DFT results

compound, symmetry, case, functional, remark, result, measured
GdScO3, P3m1, -, DFT-PBEsol, -, mass density 6.679 g/cm3; nearest-neighbor distance averaged over all atoms 2.159 angstrom; lattice parameter along the a axis 3.553 angstrom; cell length c 5.689 angstrom; average distance from the Gd site to its 7 nearest neighbors 2.350 angstrom, "GdScO3 (perovskite, Pnma): density 6.638 g/cm³ (from unit-cell volume)"
rutile HfO2, -, +0.8% biaxial strain in the (001) plane, DFT (LDA), -, reciprocal of the direction-averaged inverse hole effective mass 1.952 m_e; strain energy per atom 1.646 meV/atom; average in-plane stress (σxx + σyy)/2 (tensile > 0) 3.125 GPa, -
TaMoN2, P63/mmc, -, MACE-MPA-0 (machine-learned potential), -, single-crystal elastic constant C44 141.0 GPa, -
Au3Ag2Sn, C2/m, -, DFT-PBEsol, -, density of electronic states g(E) within roughly 0.2 eV on either side of the Fermi level 0.230 states/eV per atom, -
LuScO2Br2, P4mm, -, SevenNet-l3i5+D3(BJ) (machine-learned potential), -, cell volume per atom 18.7 Å^3/atom, -
TiTaGeSi3, C2, -1.2% biaxial strain in the (100) plane, PET-OMAD-S (machine-learned potential), -, strain energy per atom 4.749 meV/atom; average in-plane stress (σxx + σyy)/2 (tensile > 0) -4.411 GPa, -
WMo7N8, Cm, at 6 GPa, revPBE, -, density of electronic states g(E) within roughly 0.4 eV on either side of the Fermi level 0.403 states/eV per atom, -
HfGe2SiO8, C2, -, DFT-PBE, -, electron effective mass m* 0.61 m_e, -
WMoSeSTe2, P3m1, +1.5% biaxial strain in the (0001) plane, rev-vdW-DF2, -, lattice strain Δd/d0 of the (0001) planes -0.701 %, -
HfZrS4, P-3m1, -, PBE+D3(BJ), -, reciprocal of the direction-averaged inverse hole effective mass 0.640 m_e, -
AuSbSSe, R3m, at 4 GPa, LAK, -, electron effective mass m* 0.27 m_e, -
TiS2, -, freestanding sheet, DFT-PBEsol, without LO-TO splitting, highest optical phonon frequency at Γ 387 cm⁻¹, -
Sc2Ge2Se5, P-3m1, -, DFT (LDA), -, single-crystal elastic constant C13 21.58 GPa; single-crystal elastic constant C33 62.72 GPa; single-crystal elastic constant C44 15.63 GPa, -
ZrTaTi2Si4, Pmmm, at 2 GPa, PET-OMat-S (machine-learned potential), -, cell volume per atom 15.6 Å^3/atom, -
MgZnSi2O6, C2/c, -, DFT-PBEsol, -, electron effective mass m* 0.45 m_e, -
antiperovskite Ca3NBi, Pm-3m, -, DFT (LDA), doubtful: the gap is so narrow that the bands may be inverted, reciprocal of the direction-averaged inverse hole effective mass 0.101 m_e, -